DFT results

| Compound | System | Method | E_vac(modified) − E_vac(unmodified), each relative to the potential deep in the slab [eV] |
|---|---|---|---|
| hydroxyl-terminated cubic bixbyite In2O3(111) carrying 3.4 bridging OH groups per nm², after 0.6 OH groups per nm² were each replaced by one Br | A = 1.78 nm² per surface cell | RPBE//r²SCAN+rVV10 | 0.36 |